{"formula": "ZrVBr6", "sg": "P-31m", "xc": "rVV10", "formation energy [eV per atom]": -1.5}
{"formula": "Sc2YN3", "sg": "Pmmn", "xc": "GGA-PBEsol", "formation energy [eV per atom]": -2.0}
{"formula": "ScB3N4", "sg": "P-43m", "xc": "DFT-LDA", "formation energy [eV per atom]": -1.0}
{"formula": "LiScSTe", "sg": "P3m1", "xc": "HSE", "formation energy [eV per atom]": -1.6}
{"formula": "Lu2Ge2O7", "sg": "C2/m", "xc": "mBEEF", "formation energy [eV per atom]": -2.9}
{"formula": "PtCu", "sg": "Pmma", "xc": "HSE", "formation energy [eV per atom]": -0.2}
{"formula": "Ti2ZnGa5", "sg": "Cmmm", "xc": "HSE", "formation energy [eV per atom]": -0.3}
{"formula": "Al4AsBi3", "sg": "P-43m", "xc": "r²SCAN", "formation energy [eV per atom]": -0.1}
{"formula": "MgZn3Se3Te", "sg": "R3m", "xc": "GGA-PBEsol", "formation energy [eV per atom]": -0.7}
{"formula": "ZnPS3", "sg": "R-3", "xc": "r²SCAN+D3(BJ)", "formation energy [eV per atom]": -0.6}
{"formula": "CrFeCoSn", "sg": "F-43m", "xc": "PET-OMat-S (machine-learned potential)", "formation energy [eV per atom]": 0.1}
{"formula": "Hf2ThO3I6", "sg": "Cm", "xc": "DFT-LDA", "formation energy [eV per atom]": -2.3}
{"formula": "Zr6PtSb2", "sg": "P-62m", "xc": "GGA-PBEsol", "formation energy [eV per atom]": -0.8}
{"formula": "Ba2AlTaO6", "sg": "Fm-3m", "xc": "r²SCAN", "formation energy [eV per atom]": -3.3}
{"formula": "LiVPd2", "sg": "P4/mmm", "xc": "HSE", "formation energy [eV per atom]": -0.3}
{"formula": "RbKPdBr4", "sg": "Pmmm", "xc": "HSE", "formation energy [eV per atom]": -1.4}
{"formula": "MgHfAuZn", "sg": "F-43m", "xc": "DFT-LDA", "formation energy [eV per atom]": -0.4}
{"formula": "RuIrCu", "sg": "P4/nmm", "xc": "HSE", "remark": "doubtful: it includes the strain energy of another functional's geometry", "formation energy [eV per atom]": 0.1}
{"formula": "Ca4Zr3PbO12", "sg": "Im-3m", "xc": "r²SCAN+rVV10", "formation energy [eV per atom]": -3.0}
{"formula": "HfMoC", "sg": "P31m", "xc": "WC", "formation energy [eV per atom]": -0.5}
{"formula": "MgTiZnGa", "sg": "Pmmm", "xc": "GGA-PBEsol", "formation energy [eV per atom]": -0.3}
{"formula": "BeAg2SnSe4", "sg": "I-4", "xc": "GGA-PBEsol", "formation energy [eV per atom]": -0.3}
{"formula": "BaMnSO", "sg": "P2_1/m", "xc": "GGA-PBEsol", "formation energy [eV per atom]": -1.8}
{"formula": "InAl4As4Bi", "sg": "R3m", "xc": "r²SCAN", "formation energy [eV per atom]": -0.4}
{"formula": "CrFeB2", "sg": "Amm2", "xc": "GGA-PBEsol", "formation energy [eV per atom]": -0.5}
{"formula": "TaAuAl", "sg": "P4/nmm", "xc": "PET-OMat-S (machine-learned potential)", "formation energy [eV per atom]": -0.3}
{"formula": "Ru3Ni2Al5", "sg": "P2/m", "xc": "BEEF-vdW", "formation energy [eV per atom]": -0.7}
{"formula": "Mg2B", "sg": "R-3m", "xc": "PET-OMAD-S (machine-learned potential)", "formation energy [eV per atom]": -0.1}
{"formula": "LaAgMgAl4", "sg": "P4/mmm", "xc": "PET-OMAD-S (machine-learned potential)", "formation energy [eV per atom]": -0.1}
{"formula": "SiSe2", "sg": "I-42d", "xc": "TM", "formation energy [eV per atom]": -0.5, "lab value": "SiSe2 (phase not stated): formation enthalpy = -177.6 kJ/mol (single crystal, 298.15 K, fluorine combustion calorimetry)"}
{"formula": "Rh2Ni2AsP", "sg": "P4mm", "xc": "GGA-PBEsol", "formation energy [eV per atom]": -0.6}
{"formula": "MnPd3O6", "sg": "Cmmm", "xc": "r²SCAN+rVV10", "formation energy [eV per atom]": -0.9}